Calculated properties

When cubic MgPd$_3$ [#221] (lattice fixed to that of MgAg$_3$) is calculated with SCAN, the density of states within about 0.2 eV of the Fermi level is 0.979 states/eV per atom.
When trigonal SnSi$_5$C$_6$ [#156] is calculated with PET-OMat-S (machine-learned potential), the shear modulus (Hill average) is 155.6 GPa, the Young's modulus (Hill average) is 363.8 GPa, the elastic constant C11 is 397.8 GPa, the elastic constant C12 is 86.51 GPa, the elastic constant C13 is 51.37 GPa and the elastic constant C33 is 476.8 GPa.
When Pb2ZrTiO6 [P4/mmm] (started as P4/mmm) is calculated with DFT (PBE), the lowest optical phonon at the zone centre (negative if imaginary) is -280.0 cm⁻¹.
We ran HSE06@PBE on a freestanding sheet of Hg$_2$MoO$_4$ (mercury(I) molybdate) and found that its theoretical smallest direct gap is 3.764 eV.
When orthorhombic Si$_4$CGe$_3$ [#38] (ε_[100] = -1.5%, uniaxial) is calculated with GFN1-xTB (tight binding), the density of states within about 0.2 eV of the Fermi level is 0.157 states/eV per atom, the energy relative to the unstrained cell is 1.340 meV/atom and the uniaxial stress, positive in tension is -1.495 GPa.
When trigonal Co$_2$NiSn$_6$ [#164] is calculated with DFT-LDA, the formation energy is -0.08 eV/atom.
We ran r2SCAN meta-GGA on tetragonal Ba$_2$BiTaO$_6$ [#123] and found that its density of states within about 0.2 eV of the Fermi level is 0.088 states/eV per atom.
We ran WC on Ga5AlN6 [P3m1] and found that its formation energy is -0.92 eV/atom.